DFT results

Calculations on SrAg8In4 (I4/mmm, #139) with r²SCAN yield a ρλ product along the least favorable axis of 19.2 ×10⁻¹⁶ Ω m².

With r2SCAN+U shifted to the HSE06 gap, we obtain for KTlMnF6 (P-31c) a computed absorption onset energy minus bandgap of 0.48 eV, a direct absorption edge (α = 10 μm⁻¹) of 6.31 eV, an absorption coefficient at 589 nm from direct transitions of 0.00 per μm and a theoretical maximum power conversion efficiency of a 0.5 μm thick solar cell from direct absorption of 3.6 %.

Calculations on Gd2Fe2I (P6_3/mmc, #194) with r²SCAN yield a DOS at EF of 0.68 per eV per atom.

With r²SCAN, we obtain for BaMg2PtGe (I4mm, #107) a L* of 79, a CIE 1976 a* coordinate of -3, a color parameter b* of 3 and a C*ab of 5.

With r²SCAN, we obtain for La3AlO6 (Cmc2_1, #36) a B/G of 2.54, a longitudinal wave velocity of 5.75 km/s, a transverse sound velocity of 2.92 km/s, an average speed of sound of 3.27 km/s, a Debye temp. of 390 K and a minimum phonon thermal conductivity of 1.0 W/mK.

With r²SCAN, we obtain for SrNiPd2Ga4 (R-3m) a DOS at EF of 0.34 per eV per atom.

With r²SCAN, we obtain for Sr3Zn4Ge4 (Immm, #71) an average interband dielectric loss factor ε″ over the 800–2500 nm band of 17.

With r²SCAN, we obtain for HfZr2NiCu2In3 (Amm2, #38) an average atomic basin volume of hafnium from Bader analysis of 16.0 Å³, an average atomic basin volume of zirconium from Bader analysis of 15.7 Å³, an average atomic basin volume of nickel from Bader analysis of 16.2 Å³, an average atomic basin volume of copper from Bader analysis of 18.6 Å³ and an average atomic basin volume of indium from Bader analysis of 20.5 Å³.

With r²SCAN, we obtain for MnThSe3 (Cmcm, #63) a 3d orbital population per Mn atom (occupied states) of 5.3, an occupied Mn 3d band center relative to the valence band maximum of -3.06 eV, a 6d orbital population per Th atom (occupied states) of 2.3, a 5f orbital population per Th atom (occupied states) of 0.6, an occupied Th 5f band center relative to the valence band maximum of -1.90 eV and a 4p orbital population per Se atom (occupied states) of 4.7.

With r2SCAN+rVV10 shifted to the HSE06 gap, we obtain for Tl3Hg2Cl7 (I4/mmm, #139) a computed absorption onset energy minus bandgap of 0.84 eV, a direct absorption edge (α = 10 μm⁻¹) of 3.56 eV, an absorption coefficient at 589 nm from direct transitions of 0.00 per μm and a theoretical maximum power conversion efficiency of a 0.5 μm thick solar cell from direct absorption of 7.7 %.

With r²SCAN, we obtain for Na2CoH5 (P4/mmm, #123) a shortest Co–H bond length of 1.54 Å and a shortest Na–H bond length of 2.41 Å.

With r²SCAN, we obtain for ScTiCoRu (F-43m, #216) (remark: metallic, and in good metals electrons carry most of the heat) a B/G of 2.07, a longitudinal wave velocity of 6.05 km/s, a transverse sound velocity of 3.28 km/s, an average speed of sound of 3.66 km/s, a Debye temp. of 444 K and a minimum phonon thermal conductivity of 1.2 W/mK.

With r²SCAN, we obtain for Ba3RhAg (P2_1/m, #11) a DOS at EF of 0.44 per eV per atom.

Calculations on Re2P5 (P-1, #2) with r2SCAN shifted to the HSE06 gap yield a computed absorption onset energy minus bandgap of 0.40 eV, a direct absorption edge (α = 10 μm⁻¹) of 1.97 eV, an absorption coefficient at 589 nm from direct transitions of 11 per μm and a theoretical maximum power conversion efficiency of a 0.5 μm thick solar cell from direct absorption of 24.1 %.

Calculations on Ba2CuMgV2F14 (C2/c) with r2SCAN+U yield an average atomic basin volume of barium from Bader analysis of 23.0 Å³, an average atomic basin volume of copper from Bader analysis of 9.3 Å³, an average atomic basin volume of magnesium from Bader analysis of 5.1 Å³, an average atomic basin volume of vanadium from Bader analysis of 7.7 Å³ and an average atomic basin volume of fluorine from Bader analysis of 13.4 Å³.

Calculations on MgZr3O (Cmcm, #63) with r²SCAN yield an interband imaginary permittivity ε″ at 3 eV of 13 and an interband imaginary permittivity ε″ at 5 eV of 6.0.

Calculations on Cu3TaTe2Se2 (Cmm2, #35) with r2SCAN+rVV10 yield an electron density-of-states effective mass of 1.4 m_e, an effective density of states in the conduction band at 300 K of 4.3e+19 cm^-3, an energy distance from the lowest conduction band to the next of 0.46 eV, a hole effective mass of 0.52 m_e, a density-of-states mass md* for holes of 0.52 m_e and an effective valence band density of states (300 K) of 9.5e+18 cm^-3.

With r²SCAN, we obtain for Na2Cd3(P2O7)2 (P-1, #2) an electron density-of-states effective mass of 0.47 m_e, an effective density of states in the conduction band at 300 K of 8.1e+18 cm^-3, an energy distance from the lowest conduction band to the next of 2.10 eV, a hole effective mass of 7.6 m_e, a density-of-states mass md* for holes of 7.7 m_e and an effective valence band density of states (300 K) of 5.4e+20 cm^-3.

With r²SCAN, we obtain for Y4P3Te (P6_3/mmc, #194) a formation energy from the elements of -1.86 eV per atom.

Calculations on C13H18N2O4 (Cc, #9) with r2SCAN+rVV10 yield a 2p orbital population per C atom (occupied states) of 2.8, an occupied C 2p band center relative to the valence band maximum of -4.72 eV, a 1s orbital population per H atom (occupied states) of 0.6, an occupied H 1s band center relative to the valence band maximum of -6.06 eV, a 2p orbital population per O atom (occupied states) of 4.9 and an occupied O 2p band center relative to the valence band maximum of -3.45 eV.

Calculations on Co2Te5 (C2/c, #15) with r²SCAN yield a formation energy from the elements of -0.09 eV per atom.

With r²SCAN, we obtain for Ba3Rh2Sn4 (C2/m) a DOS at EF of 0.54 per eV per atom.

Calculations on KNaOsCl6 (P312, #149) with r2SCAN+rVV10 shifted to the HSE06 gap yield an index of refraction at 589 nm for light polarized perpendicular to the c-axis of 1.97 and a refractive index nc at 589 nm of 1.88.

Calculations on Ti2FeAl (P4/mmm) with r²SCAN yield an aluminum electric field gradient (Vzz) of -0.70 ×10²¹ V/m², a quadrupole asymmetry parameter for aluminum of 0.00, a size of the Al NMR quadrupolar coupling CQ of 2.48 MHz and a max. NQR freq. (Al) of 0.743 MHz.

Calculations on ZrAu2Zn3 (P6/mmm, #191) with r²SCAN yield a mean net atomic charge of Zr from Bader analysis of 1.66 e, a mean net atomic charge of Au from Bader analysis of -1.03 e and a mean net atomic charge of Zn from Bader analysis of 0.13 e.

Calculations on Y2ScZn2 (Immm, #71) with r²SCAN yield a saturation magnetisation μ_0M_s of 0.11 T and a degree of spin polarisation at the Fermi energy of 22 %.

With r2SCAN+rVV10, we obtain for LiOH·H2O (C2/m, #12) an electron density-of-states effective mass of 0.55 m_e, an effective density of states in the conduction band at 300 K of 1e+19 cm^-3, an energy distance from the lowest conduction band to the next of 2.75 eV, a hole effective mass of 4.3 m_e, a density-of-states mass md* for holes of 5.8 m_e and an effective valence band density of states (300 K) of 3.5e+20 cm^-3.

With r²SCAN, we obtain for Ba3Ir4Sn4 (I-43m, #217) a shear modulus μ of 42.1 GPa, an E of 110 GPa, a Poisson's ratio σ of 0.30, a ρ of 9.80 g/cm^3, a bulk modulus of elasticity of 92.9 GPa and a universal elastic anisotropy index of 0.00.

Calculations on LaMgAuSn (F-43m) with r²SCAN yield a formation energy from the elements of -0.65 eV per atom.

With r²SCAN, we obtain for AgAs3S5 (C2/m, #12) a ΔE(VB1–VB2) of 0.01 eV.

With r2SCAN+rVV10, we obtain for Cs2ReBr4Cl2 (C2/m, #12) an electron effective mass m* of 14.00 m_e.

With r²SCAN, we obtain for TaNi3 (P2_1/m, #11) a 5d orbital population per Ta atom (occupied states) of 4.1, a normalized first moment of the occupied Ta 5d projected density of states about EF of -3.44 eV, a 3d orbital population per Ni atom (occupied states) of 8.8 and a normalized first moment of the occupied Ni 3d projected density of states about EF of -2.33 eV.